DFT results

[DFT (r2SCAN)] CdGa4Bi4S(0 1 0) surface (R3m), 6.6 Å thin film: electron affinity = 4.13 eV